Calculated properties

* amorphous Ga2O3, Ga atom (bonded to 4 O; 3.70 Å from the defect) at an O vacancy holding one H (charge +1; as H on metal; the missing O was bonded to 3 Ga; nearest metals Ga at 1.9 Å, Ga at 2.0 Å, Ga at 2.4 Å, Ga at 2.8 Å and Ga at 3.6 Å): DFT-r2SCAN (remark: such values missed their lab check; a learned potential made the glass) C_Q(⁷¹Ga) -16.2 MHz, quadrupole asymmetry parameter η 0.53
* wurtzite GaN [P63mc], Mg on Ga's site next to interstitial F, charge -1, spin 1/2, about Cs symmetry, nucleus: F with 1 Mg at 1.85 Å, part of the defect, 2.18 Å from the atom with the most spin: DFT-HSE06 (remark: in a test radical the isotropic part was over 25% off the all-electron value) principal fluorine-19 hyperfine coupling closest to zero 126 MHz, ¹⁹F hyperfine A-tensor eigenvalue with the second-largest absolute value 128 MHz, ¹⁹F principal hyperfine coupling constant (largest in magnitude) 583 MHz, core-polarization contribution to the isotropic ¹⁹F hyperfine constant -102 MHz
* Si dangling bond with mixed Ge/O/Si backbonding near the interface of a HfO2/SiO2 stack on Si0.75Ge0.25(001) pseudomorphic to Si, 0.6 Å into the Si0.75Ge0.25 from interface 1, the upper (001) face of Si0.75Ge0.25 against SiO2, total charge +1, reaction: Si-H → bare Si + H on a nearby anion: HISS (remark: one path at one site in one model; the same calculation in HSE06 missed its lab check) transition-state energy relative to the neutral passivated site and a hole at the Si0.75Ge0.25 valence-band maximum 2.38 eV, energy of the final state relative to the neutral passivated site alone and a hole at the valence-band edge of Si0.75Ge0.25 2.23 eV
* In at the Σ19 (331)[1-10] symmetric tilt grain boundary in fcc Cu, substituting on the most compressed Cu site, one solute atom per 1.11 nm²: DFT-r2SCAN (remark: this method missed its lab check) solute segregation energy, referenced to a substitutional site in bulk Cu (negative values favour segregation) 0.29 eV
* AlN, Al-site Pt, charge -1, spin 1, about Cs symmetry, nucleus: N with 3 Al at 1.82 to 1.85 Å and 1 Pt at 2.17 Å, 2.17 Å from the atom with the most spin, mean of 2 alike: DD-PBE0 on HSE06 geometries isotropic part of the nitrogen-14 hyperfine tensor 8.73 MHz, nitrogen-14 anisotropic hyperfine parameter (A∥ − a)/2 3.82 MHz, CQ(¹⁴N) 2.10 MHz, spin-up minus spin-down electron count in the atom's Voronoi cell 0.171 electrons
* cyclo[CCCHCHCH] adsorbed on Si-terminated PtSi(011) (axes b < a < c) precovered with 12.7 Pt per nm², 1.58 nm² surface supercell: rev-vdW-DF2 (remark: the surface itself rearranges; the layer rearranges into a lower form than its reference; the layer is metastable) smallest bond length between C of the adsorbate and Pt of the surface 2.00 angstrom, longest carbon-carbon bond length in the adsorbate 1.48 angstrom, longest C-H bond length in the adsorbate 1.10 angstrom
* Si–C bond-breaking reaction between H2O and the organosilicate low-k model compound Si(OH)3-CH3 in the aqueous phase, 4 further explicit waters, in pure water, an alternative to the lowest path found, dissociative path: ωB97M-V/SMD//B3LYP-D4 (remark: this method missed its lab check; rough, as a constrained structure stands in for a saddle) ΔG‡ at 25 °C (maximum rise in G from the reactants or any prior minimum) 207.9 kJ mol⁻¹
* added molybdenum atom in amorphous SiOₓ at x = 1.75, q = 0, average of the lowest-energy sites of the cells: DFT-r2SCAN (remark: not checked against measurements; the glass is a bond-switching model) solution energy referenced to bulk Mo 4.47 eV, insertion energy relative to an isolated Mo atom -1.14 eV
* an O vacancy near the interface of amorphous La2O3 on amorphous HfO2, 3.2 Å into the amorphous HfO2 from interface 1, at a site bonded to 4 Hf, Fermi level at the VBM of amorphous La2O3, against O2 molecules: DFT-r2SCAN (remark: one site in one model; not checked against measurements) defect formation energy in charge state +1 3.61 eV, defect formation energy in charge state 0 6.32 eV
* amorphous InGaO_x (In/Ga = 1/2), O atom (neighbours Ga at 1.85 Å (which has 4 O), Ga at 1.93 Å (5 O), Ga at 1.93 Å (5 O); 3.09 Å from the defect) at an O vacancy (charge 0; the missing O was bonded to 3 Ga; nearest metals Ga at 1.6 Å, Ga at 1.7 Å, Ga at 2.3 Å, Ga at 2.9 Å and Ga at 3.1 Å): r2SCAN with half a core hole (remark: such values missed their lab check; a learned potential made the glass) O K-edge onset energy relative to that of the same atom in the defect-free cell -0.63 eV, centre-of-gravity shift of the O K-edge absorption spectrum with respect to the same atom in the defect-free cell 0.10 eV
* amorphous HfO2 slab bearing 6.7 OH per square nanometer of surface, band of the O-H stretch of hydrogen-bonded OH bonded to two Hf (the higher in wavenumber of 2 such; one mode per cell) at the reacting site after the step O-HfCl3* + H2O → O-HfCl2(OH)* + HCl (earlier: HfCl4 binds at O-H and loses Cl as HCl), 1.2 nm² supercell: rev-vdW-DF2 (remark: such values missed their lab check in r2SCAN+rVV10; one small patch, and a learned potential made the glass; the product may have lower forms) wave number (harmonic) 3381 cm-1
* alpha-quartz GeO2 [P3121], F on O's site next to a vacancy of Ge, charge 0, spin 1/2, about C1 symmetry, nucleus: Ge with 4 O at 1.74 to 1.77 Å, 1.77 Å from the atom with the most spin: DFT-HSE06 (remark: the isotropic part lacks core polarization) ⁷³Ge isotropic HF parameter a 25.8 MHz, ⁷³Ge dipolar hyperfine constant T (A∥ = a_iso + 2T) -0.61 MHz
* Pd2Si [P-62m, No. 189], Fe2P prototype, [0001] tensile loading, all other stresses zero: DFT-r2SCAN (remark: past the first instability in r2SCAN) d(Pd–Si) of the most stretched bond at tensile strain ε = 27.5% 2.730 angstrom, d(Pd–Si) of the most stretched bond at tensile strain ε = 30% 2.762 angstrom, d(Pd–Si) of the most stretched bond at tensile strain ε = 32.5% 2.794 angstrom, d(Pd–Si) of the most stretched bond at tensile strain ε = 35% 2.828 angstrom, d(Pd–Si) of the most stretched bond at tensile strain ε = 37.5% 2.861 angstrom, d(Pd–Si) of the most stretched bond at tensile strain ε = 40% 2.896 angstrom
* amorphous GaZnO_x (Ga/Zn = 2/1), O atom (bonded to 1 Ga and 3 Zn; 3.86 Å from the defect) at an O vacancy (charge +2; the missing O was bonded to 3 Ga; nearest metals Ga at 2.5 Å, Ga at 3.3 Å, Zn at 3.3 Å, Zn at 3.4 Å and Ga at 3.5 Å): LAK on r2SCAN geometries (remark: such values missed their lab check; a learned potential made the glass; includes a lasting rearrangement of the glass; the sign means little, as η is near 1) oxygen-17 quadrupolar coupling C_Q 0.71 MHz
* orthorhombic Hf0.5Zr0.5O2 thin film between (111)-oriented TiN electrodes, added Al atom (bonded to 3 O at 1.83 to 1.92 Å and 1 Ti at 2.88 Å; 2.8 Å into the orthorhombic Hf0.5Zr0.5O2 from the electrode's outer plane that the polarization points towards) at Al on Zr's site (2.8 Å into the orthorhombic Hf0.5Zr0.5O2 from the electrode's outer plane that the polarization points towards) in a stack: PBEsol ΔSCF on r2SCAN geometries (remark: atoms' shifts narrowly missed their lab check; one small model of the interface; the stack's own moments are left out; a final state screened by an electron from the metal, up to 1 eV under the poorly screened one; the oxide's binding energies are probably too high) Al 2p BE (vs. EF, calibrated to one measured line) 74.56 eV
* rearranged amorphous Al2O3 with OH, then modified by replacing OH with F (3.6 per nm²), recoil ejection of AlF from the surface, outward-normal kick to the whole AlF group incl. shared ligands, 4 Al-O and 1 F-Al bonds to the surface, Al 2.39 Å below the highest atom, 1.11 nm² cell, 0 K: r2SCAN molecular dynamics (remark: not checked against measurements; a learned potential made the glass; the threshold for a recoil of one of its atoms alone could be quite different) min. recoil energy required for ejection 28.1 eV, ratio of threshold recoil energy to frozen-atom removal energy 2.04
* bare hexagonal La2O3(0001) surface, O atom (in OH; bonded to H, and to 3 La of the surface; donating an H bond to O) of reacted H2O2 (split into 2 × OH (on La)), adsorbed at a surface density of 0.83 × 10¹⁴ per cm²: r2SCAN ΔSCF on r2SCAN+rVV10 geometries (remark: its lab check passed, but had no case like this; the substrate's O line converged slowly; other products may be lower) O 1s CLS in the initial-state approximation, relative to the substrate peak 0.92 eV
* [Ru(C2H3O2)(OH)(H2O)4] dissolved in water, octahedral, singlet, ligand bound by 1 carboxyl O; ligand, in any protonation state: acetate: B3LYP-D4/C-PCM with 12 explicit outer waters avg. d(Ru–O_carboxyl) 2.109 angstrom, mean Ru–OH bond distance 2.144 angstrom, mean Ru–O(H2O) bond length 2.162 angstrom, count of donated hydrogen bonds to outer-sphere water 7, number of H-bonds accepted by the solute from the outer waters 7
* HfC [Fm-3m], dissolved Sn, rich limits set by the pure elements or spontaneous vacancies, ignoring other compounds: optB86b-vdW on r2SCAN geometries (remark: not checked against measurements) equilibrium interstitial diffusion activation energy Q in the Hf-rich limit, measured from its lowest-energy site 8.31 eV, equilibrium interstitial diffusion activation energy Q in the C-rich limit, measured from its lowest-energy site 9.55 eV
* amorphous indium gallium zinc oxide with an atomic ratio of In:Ga:Zn = 2:3:1, In atom (neighbours O at 2.07, 2.08, 2.09, 2.24, 2.25 and 2.41 Å; nearest metal Ga at 3.09 Å; 7.07 Å from the defect) at an O vacancy holding one H (charge 0; as H on metal; the missing O was bonded to 1 In and 2 Ga; nearest metals Ga at 1.7 Å, In at 2.2 Å, Ga at 2.4 Å, Ga at 3.4 Å and Ga at 3.8 Å): DFT-r2SCAN (remark: a learned potential made the glass; this form is never the stable one in HSE06) s-channel spin population in the atom's projector augmented-wave sphere 0.002 electrons, np↑ − np↓ within the atomic PAW sphere 0.003 electrons, d-orbital spin population in the atom's PAW sphere 0.002 electrons
* amorphous SrTiO3 network, reaction Ti-O + H2 → Ti-H + H-O of one molecule with one Ti-O bond, at one 1.8 Å bond picked as typical, with the attacked Ti bonded to 4 O, and the leaving O to 1 Ti and 4 Sr at angles of 83°, 86°, 106° and 120° to the bond: PBE0-D3(BJ) on r2SCAN+rVV10 geometries (remark: barely checked against measurements; a learned potential made the glass; other bonds change too; probably about 0.2 eV too low, to judge by coupled cluster on molecules; the search is unsure in glasses with a metal; reducing the cations instead may be far more favourable; the attacked bond doesn't fully break) reaction barrier measured from the free molecule and the empty glass 1.72 eV, ΔE‡ relative to the molecule's lowest minimum beside the bond 1.89 eV
* reactant complex of the gas-phase abstraction Al(CH3CH(CH3)O)(CH3)2 + O → Al(CH3C(CH3)O)(CH3)2 + OH, on the triplet surface: PBE0-D3(BJ)//ωB97X-D3(BJ) (remark: not checked against measurements) ΔH(298 K) relative to separated reactants -152.6 kJ mol⁻¹
* Ti_1 on Mo(211): transition-state theory on RPBE with r2SCAN+rVV10's prefactor (remark: the same calculation in r2SCAN+rVV10 missed its lab check on barriers; the prefactor is assumed, and may be tenfold off) surface exchange rate per path for the adatom at 25 °C 2.9e-09 s⁻¹, surface exchange rate per path for the adatom at 100 °C 4.8e-05 s⁻¹, surface exchange rate per path for the adatom at 250 °C 3.1 s⁻¹, surface exchange rate per path for the adatom at 400 °C 1400 s⁻¹
* a 2-atom Rh cluster on θ-TaN(0001), with a full layer of NH in the places of the next N, unreacted with the surface: DFT-PBEsol (remark: the same calculation in r2SCAN+rVV10 missed its lab check; a much lower form counts as reacted only by a slightly stretched bond; rests on an intact structure that is metastable against reacting with the surface; an idealized termination; the flat form isn't level) total energy difference, heaped or upright configuration minus flat-lying configuration 0.46 eV
* H at an interstitial site in amorphous In-Ga-Sn oxide (In:Ga:Sn = 1:1:1 at. ratio), Fermi energy at EC, chemical potential set by ½H2: DFT-HSE06 (remark: a learned potential made the glass; not checked against measurements; some of its traps are shallow in r2SCAN, and may ionise in a larger cell) σ of the defect formation energy E^f over all sampled sites for q = -1 0.39 eV
* H-decorated Pt_Si near the interface of SiO2 on Si(001), interface model 3, 3.4 Å from interface 1 on the Si side: HISS (remark: one site in one model; the passivant doesn't stay bonded at the defect; not checked against measurements) binding energy of H relative to a free H atom (positive if bound), charge state 0 before and after binding 2.25 eV
* dication [Zr(C6H5O)(OH)(H2O)6]²⁺ in water, dodecahedral, singlet, ligand bound by 1 phenolic O; ligand, in any protonation state: phenolate: B3LYP-D4/C-PCM with no outer waters O-H bond distance (most positive H) 0.971 angstrom, E_ZPE 673.1 kJ mol⁻¹, co-ordination number of the zirconium centre 8
* CaF2 [Fm-3m], Rh on Ca's site: G₀W₀@r2SCAN + r2SCAN relaxation energies (remark: less sure for a partly filled d or f shell; the host's gap may be too narrow; not converged with the cell's size; not checked against measurements) charge-state transition level (2+/+) referenced to the VBM 3.31 eV
* amorphous In-Zn oxide (In:Zn = 1:1), O atom (bonded to 2 In and 2 Zn at 1.95 to 2.18 Å), defect-free, quenched sample 6: LAK on r2SCAN geometries (remark: such values missed their lab check; a learned potential made the glass) oxygen-17 quadrupolar coupling C_Q 2.20 MHz
* Si, complex formed by an interstitial Cl atom and a substitutional Bi atom, M_tot = 0 μ_B at q = +2, M_tot = 1 μ_B at q = +1: DFT-HSE06 (remark: one charge is never the lowest (negative U); the pair isn't bound at some charges; from an extrapolated curve; such barriers missed their lab check, and real ones can be far lower) classical thermal barrier for hole capture from the 1D configuration-coordinate model, starting charge state +1 0.11 eV
* clean Al(111), C atom (in C5H5; bonded to H and 2 C, and to Al of the surface) of the adsorbed product of the step RuCp2 → Ru(C5H5)* + C5H5*, adsorbed at a surface density of 0.91 × 10¹⁴ per cm²: r2SCAN ΔSCF on r2SCAN+rVV10 geometries (remark: not checked against measurements; the product may have lower forms) work-function-corrected C 1s BE shift (adsorbate-free surface Φ added) relative to C bonded to H, 2 C and Ru in gas-phase Ru(C5H5)2 -1.76 eV, initial-state part of the C 1s shift (relative to C bonded to H, 2 C and Ru in gaseous RuCp2, after adding the adsorbate-free surface's work function) 0.38 eV, final-state (screening) part of the C 1s shift (relative to C bonded to H, 2 C and Ru in gaseous RuCp2, after adding the adsorbate-free surface's work function) -2.14 eV
* pair of neutral Os and Tl atoms in vacuum, most stable electronic state found within the spin-unrestricted approach: scalar-relativistic r2SCAN (remark: spin-contaminated, so the true ground state's may differ) net unpaired electron count at an internuclear distance of 0.45 Å 1, net unpaired electron count at an internuclear distance of 1.8 Å 1